Computed values

r2SCAN meta-GGA gives KVFeAs2 (I-4m2) a calculated electronic band gap of 0.00 eV. r²SCAN+U gives MnOsF6 (R-3) a calculated smallest direct gap of 0.59 eV. r2SCAN meta-GGA gives tetragonal Ru2Ge3 a formation energy of -0.32 eV atom⁻¹. r2SCAN meta-GGA predicts that Ba2FeRuO6 (R3m) has a formation energy of -2.17 eV atom⁻¹. r²SCAN+D4 predicts that SiH3(NH2) (Cmc21) has a net magnetic moment μ of 0.00 μB/atom. r2SCAN meta-GGA gives Rb2BaHfO4 (P2/c) a theoretical density of 6.25 g/cc and an atomization energy per atom of 5.34 eV atom⁻¹. PBEsol+U+V predicts that MnFe2O4 (Imma) (element: Mn) has an average linear-response Hubbard U of 6.95 eV, an average metal–ligand intersite Hubbard V from linear response of 0.91 eV and a d-state share of the valence band edge calculated with PBEsol+U+V of 32 %. r²SCAN+U gives K2MnOF4 (P4/mmm) a net magnetic moment μ of 0.00 μB/atom. derived from the RPA on formation and cohesion (on PBEsol's orbitals) predicts that ordered Ba0.5Ca0.5Ga2O4 (Imm2) has a ΔE_f per O atom (RPA) of -4.32 eV. r2SCAN meta-GGA gives Ni3Ga3Ge4 (Im-3m) (no spin) a formation energy of -0.13 eV atom⁻¹. DFT (PBE) gives m-Ni4B3 a calculated electronic band gap of 0.00 eV. r2SCAN meta-GGA predicts that CeNiGe (P63/mmc) (remark: the magnetic order is undecided) has a maximum local moment m_max of 0.40 μ_B, a μ_0M of 0.00 T and a FM stabilisation energy against the most favourable competing order of -2 meV per magnetic atom. r2SCAN meta-GGA predicts that TiAuGa (P63/mmc) has a formation energy of -0.48 eV atom⁻¹. r²SCAN+U predicts that Mn7O8 (C2) has a maximum local moment m_max of 4.01 μ_B, a μ_0M of 0.30 T and a FM stabilisation energy against the most favourable competing order of -129 meV per magnetic atom. r²SCAN+rVV10 with independent particles and HSE06's gap predicts that TlLuF6 (P-6) (gap: HSE06, wavelength: 589, thickness: 500) has an ion-clamped dielectric constant within the independent-particle approximation (IPA) of 2.70. DFT (PBE) predicts that Zr2GeO6 (P-1) has a calculated electronic band gap of 4.08 eV. HSE06 hybrid DFT predicts that Rb2Mn3Se4 (Ibam) has a calculated smallest direct gap of 3.33 eV. r2SCAN meta-GGA gives Na2La3O(BO3)3 (Cm) a theoretical density of 4.33 g/cc, an energy above the convex hull of competing phases of 63 meV atom⁻¹ and an atomization energy per atom of 6.41 eV atom⁻¹. r2SCAN meta-GGA gives Li2TbMg4 (I4/mmm) (remark: 4f moments left out) a net magnetic moment μ of 0.00 μB/atom. r2SCAN meta-GGA predicts that Cu2InGaS4 (I-4) has a theoretical density of 4.59 g/cc, an energy above the convex hull of competing phases of 4 meV atom⁻¹ and an atomization energy per atom of 3.78 eV atom⁻¹. a study of an altermagnet's splitting in HSE06 (with r²SCAN+U+rVV10's k-mesh correction) gives TlMnCl3 (Pnma) an average altermagnetic splitting ⟨ΔE⟩ from HSE06 of 0.007 eV. r2SCAN meta-GGA predicts that KCa(OH)3 (P1) has a V/N of 12.4 Å³/atom. r²SCAN+U gives Na13Ni7O20 (P2/m) (remark: the magnetic order is undecided) a maximum local moment m_max of 1.02 μ_B, a μ_0M of 0.03 T and a FM stabilisation energy against the most favourable competing order of 0.0 meV per magnetic atom. the Bethe-Salpeter equation (on r²SCAN's bands) gives ordered Ba0.5Ca0.5MoO4 (C2/c) a BSE binding energy of the lowest singlet exciton of 2.677 eV, an E(first bright exciton) − E(S_1) of 349 meV, an energy of the first non-dark singlet exciton relative to the lowest singlet of 349 meV, a total oscillator strength of the lowest bright exciton of 0.13 per nm³, an oscillator strength of the first bright exciton along its strongest polarization direction of 0.4 per nm³ and an energy of the lowest singlet exciton relative to the lowest triplet of 359.6 meV. r2SCAN meta-GGA gives Zr3As2 (Pnma) a theoretical density of 6.96 g/cc, an energy above the convex hull of competing phases of -20 meV atom⁻¹, an atomization energy per atom of 5.76 eV atom⁻¹ and a Fermi-level density of states of 0.52 per eV per atom. r²SCAN+U, with Tm³⁺ and U = 5 eV predicts that TmAgF4 (Pmn21) (U: 5, valence: 3) has an E_g (r2SCAN+U, 4f electrons included) of 2.79 eV. r²SCAN+rVV10 gives PaUO4Cl2 (P-1) a theoretical density of 6.49 g/cc, an energy above the convex hull of competing phases of -2 meV atom⁻¹ and an atomization energy per atom of 6.62 eV atom⁻¹. r2SCAN meta-GGA predicts that LiBO2 (Pna21) has a net magnetic moment μ of 0.00 μB/atom. r2SCAN meta-GGA predicts that Rb3AuBrF3 (P3m1) has a formation energy of -2.12 eV atom⁻¹. DFT (PBE) gives VBO4 (I-4) a theoretical density of 2.28 g/cc, an energy above the convex hull of competing phases of -23 meV atom⁻¹ and an atomization energy per atom of 6.38 eV atom⁻¹. HSE06 hybrid DFT predicts that CuMgI3 (P-3m1) has a calculated smallest direct gap of 3.31 eV. r2SCAN meta-GGA gives GdIn3 (Pm-3m) a theoretical density of 8.38 g/cc, an energy above the convex hull of competing phases of -108 meV atom⁻¹, an atomization energy per atom of 3.33 eV atom⁻¹ and a Fermi-level density of states of 0.46 per eV per atom.